Q: What does rev-vdW-DF2//r²SCAN+rVV10 give for the removal of one surface atom as ZnBr2(g) on initially clean amorphous InGaZnO4 after adsorption of 7.7 HBr/nm² (1.16 nm² cell) (remark: not checked against measurements; a rebuilt layer, which a real surface needn't reach; an upper bound; one patch of a glass that a learned potential made)?
A: The removal energy at the easiest site found, with any ligands taken from the surface is 1.63 eV.

Task: estimate the DD-RSH-CAM result for Ti(B) in hexagonal BN.
Answer: closest titanium–nitrogen distance, charge state -2 1.95 Å and Ti dopant offset from the lattice site at q = -2 1.10 Å

Q: What does harmonic transition-state theory on r²SCAN+rVV10//rev-vdW-DF2 give for H2(ads) → 2 H(ads) on Ru(0001) covered with 5.9 C2H5 nm⁻² (1.02 nm² cell) (remark: the same calculation in rev-vdW-DF2 missed its lab check on clean surfaces' barriers; a stray imaginary mode, so a lower structure may lie near; an adsorbed state may be short-lived; getting through the layer probably has a higher barrier; no saddle, as the path falls straight to the products)?
A: The log10 of the forward rate constant in s⁻¹ at 200 °C is 13.0, the log10 of the forward rate constant in s⁻¹ at 300 °C is 12.7 and the log10 of the forward rate constant in s⁻¹ at 400 °C is 12.4.

Q: What does optB86b-vdW give for a bilayer of GaSe-type In2SSe (S-In-In-Se from the bottom) on InSe in AbbA CaaC stacking (sites lettered from the bottom, anions in capitals, strained to a common lattice) (remark: not checked against measurements; sensitive to the choice of valence shells)?
A: The sliding energy measured from the AbbA BccB registry is 1.92 meV per unit cell and the van der Waals gap (distance between facing atomic planes) is 2.969 Å.

Q: What does hybrid DFT (HSE06) give for Sb(Ga) in wurtzite GaN (P6_3mc, hexagonal) (charge +1, spin 1/2, about C3v symmetry, nucleus: Ga with 4 N at 1.93 to 1.96 Å, 1.96 Å from the atom with the most spin, mean of 3 alike)?
A: The ⁶⁹Ga nuclear quadrupole coupling eQV_zz/h is 11.1 MHz, the asymmetry parameter η is 0.60, the site spin magnetisation (Voronoi-cell integration) is 0.002 electrons, the s-orbital spin population in the atom's PAW sphere is -0.001 electrons and the N_d↑ − N_d↓ in the atom's PAW sphere is 0.001 electrons.

Task: estimate the r²SCAN-D4//ωB97X-D3(BJ) result for the gas-phase dissociative ionization e⁻ + Ti(C5Me5)(OMe)2 → Ti(C5Me5)(OMe)⁺ + OCH3 + 2 e⁻ (remark: not checked against measurements).
Answer: thermodynamic threshold (T = 0 K) 9.93 eV

Task: estimate the B2GP-PLYP-D3(BJ)//ωB97X-D3(BJ) result for the reaction BCl(NH2)(g) + e⁻ → BCl(g) + NH2⁺(g) + 2e⁻ (remark: not checked against measurements).
Answer: thermodynamic threshold (T = 0 K) 15.22 eV

Q: What does transition-state theory on rev-vdW-DF2//r²SCAN+rVV10 (no better than guessing on published processes) give for the initial uptake of (cyclopentadienyl)tris(dimethylamido)hafnium after the inhibitor C6H6 (100 Pa; a full layer wherever it stays) on clean W(110) compared with amorphous SiO2 with an OH density of 4.1 nm⁻² (precursor at 10 Pa) (remark: this method missed its lab check on sticking probabilities; first steps on ideal surfaces, not a film's selectivity; one patch of a glass that a learned potential made; the slab has a lower form; this approach missed its lab check on selectivity; uptake on W(110) is rough)?
A: The log10 of the ratio of the uptake rate on W(110) to that on SiO2 at 150 °C is -18.7, the log10 of the ratio of the uptake rate on W(110) to that on SiO2 at 250 °C is -17.2 and the log10 of the ratio of the uptake rate on W(110) to that on SiO2 at 350 °C is -16.1.

Q: What does transition-state theory on CCSD(T)//PBE0-D3(BJ) give for the gas-phase reaction WCl4 + SiH4 → WHCl3 + SiH3Cl (remark: not checked against measurements; oxidative addition wasn't searched)?
A: The log10 of the pseudo-first-order rate coefficient (s⁻¹) at 200 °C under 100 Pa of the co-reactant is -6.0, the log10 of the pseudo-first-order rate coefficient (s⁻¹) at 300 °C under 100 Pa of the co-reactant is -4.3 and the log10 of the pseudo-first-order rate coefficient (s⁻¹) at 400 °C under 100 Pa of the co-reactant is -3.1.

Task: estimate the RPBE on rescaled rev-vdW-DF2 geometries result for Si-terminated MnP-type RhSi(011) with one Si atom replaced by B at a depth of 2.6 Å (axes b < a < c) (remark: the same calculation in rev-vdW-DF2 missed its lab check on pure metals).
Answer: substitutional impurity formation energy (μ_B set by gaseous BH3 minus 3/2 H2, μ_Si by bulk solid Si) 0.99 eV and impurity segregation energy, E(this site) − E(same site type 4.2 Å deep) -0.07 eV

Task: estimate the rev-vdW-DF2//r²SCAN+rVV10 result for bis(diethylamino)silane adsorbed on clean Cu(111) (1.48 nm² cell) (remark: this method missed its lab check on desorption).
Answer: non-dissociative adsorption energy (negative if bound) -1.20 eV

Task: estimate the DFT (PBEsol) result for perovskite SrTiO3 with 1 Zr for Ti in 4 formula units ((110) film clamped to the lattice of SrRuO3, space group P1) (remark: not checked against measurements; for one orientation of the dopants).
Answer: frequency of the lowest optical mode at Γ in the 20-atom cell without LO-TO splitting 46 1/cm and max. optical phonon freq. at Γ (20-atom cell, no NAC) 837 1/cm

Task: estimate the rev-vdW-DF2 result for Si2H6(ads) → SiH3SiH2(ads) + H(ads) on acetylacetonate-covered Ir(111) (3.1 ligands/nm²) (1.61 nm² cell, acac: acetylacetonate) (remark: this method missed its lab check on clean surfaces' barriers; the layer has a lower arrangement that the search missed; the barrier may be too high, as the path starts above the reactants' lowest state; the layer rearranges into a higher form than its reference, and a lower one may exist; the search may have missed a lower arrangement of the layer; the saddle is mainly another motion than the bond's breaking).
Answer: transition-state energy relative to the gas-phase reactant 0.28 eV

Task: estimate the r²SCAN molecular dynamics result for the recoil ejection of GeH from the surface of H-terminated Si0.5Ge0.5(100)-(2×1) (one H per dimer atom) (kick along the outward normal to the group GeH as a whole, which has 1 Ge-Ge and 2 Ge-Si bonds to the surface and whose Ge lies 1.46 Å below the highest atom, 1.22 nm² cell at 0 K, one trajectory after a recoil of 9.53 eV).
Answer: z(10.32 fs) − z(0) for GeH 0.510 Å, z(21.69 fs) − z(0) for GeH 1.02 Å, z(35.46 fs) − z(0) for GeH 1.55 Å, z(50.18 fs) − z(0) for GeH 2.02 Å, z(68.05 fs) − z(0) for GeH 2.52 Å and z(88.24 fs) − z(0) for GeH 3.00 Å

Q: What does DFT (r2SCAN) give for an O atom (bonded to 1 In, 1 Ga and 1 Zn; 3.13 Å from the defect) at an O vacancy (charge 0; the missing O was bonded to 1 Ga and 2 Zn; nearest metals Ga at 1.5 Å, Zn at 1.6 Å, Zn at 1.7 Å, Zn at 3.2 Å and Ga at 3.3 Å) in amorphous In-Ga-Zn oxide (In:Ga:Zn = 1:1:2) (remark: not checked against measurements; a learned potential made the glass; with the core hole its sign may differ)?
A: The ΔE_B(O 1s, initial state) with respect to the pristine-film O average is -0.18 eV and the initial-state chemical shift of the O 1s XPS binding energy from the same atom's defect-free value is -0.13 eV.

Task: estimate the LC-ωPBE-D3(BJ)/SMD//B3LYP-D4 with no outer waters and a literature proton hydration energy result for the aqueous acid–base equilibrium [In(C6H5O7)(H2O)3] ⇌ H⁺ + [In(C6H5O7)(OH)(H2O)2]⁻ (ligand, in any protonation state: citrate) (remark: the same calculation in ωB97M-V/SMD missed its lab check; the method's mean absolute error on like measurements is 4.1 log units).
Answer: −log K_a at 25 °C 5.9